Q: What does r2SCAN meta-GGA give for the (101) facet of RhCu4Zn5 in P4/mmm, No. 123 (8.7 Å film)?
A: The near-Fermi-level density of states (DOS, window half-width ≈ 0.2 eV) is 0.352 states/eV per atom.

Task: estimate the HSE06 hybrid DFT result for the (0001) facet of Fe3As in P6_3/mmc, No. 194 (10.5 Å film).
Answer: near-Fermi-level density of states (DOS, window half-width ≈ 0.2 eV) 0.237 states/eV per atom, spin polarization near the Fermi level -42.65 % and maximum spin magnetic moment on a single atom 3.251 μ_B

Task: estimate the DFT-LDA result for the (110) facet of Sc3BC3 in P4/mmm, No. 123 (9.3 Å film).
Answer: near-Fermi-level density of states (DOS, window half-width ≈ 0.2 eV) 0.244 states/eV per atom

Task: estimate the WC result for the (110) facet of HfCu2In in Fm-3m, No. 225 (8.9 Å film).
Answer: near-Fermi-level density of states (DOS, window half-width ≈ 0.2 eV) 0.469 states/eV per atom

Q: What does r2SCAN+SOC give for the (10-10) facet of Ti5In in P-62m, No. 189 (8.7 Å film)?
A: The near-Fermi-level density of states (DOS, window half-width ≈ 0.2 eV) is 1.493 states/eV per atom.

Task: estimate the r2SCAN meta-GGA result for a film with its surfaces parallel to the (001) planes of Sc4TiSb5 (about 14 Å thick ({100} on the underlying cubic axes), with Y for the outermost Sc).
Answer: near-Fermi-level density of states (DOS, window half-width ≈ 0.2 eV) 0.348 states/eV per atom

Task: estimate the r2SCAN meta-GGA result for SrIrBN in P4/nmm.
Answer: near-Fermi-level density of states (DOS, window half-width ≈ 0.2 eV) 0.384 states/eV per atom

Task: estimate the rev-vdW-DF2 result for Pt2Cu in Cmcm, No. 63.
Answer: near-Fermi-level density of states (DOS, window half-width ≈ 0.2 eV) 1.002 states/eV per atom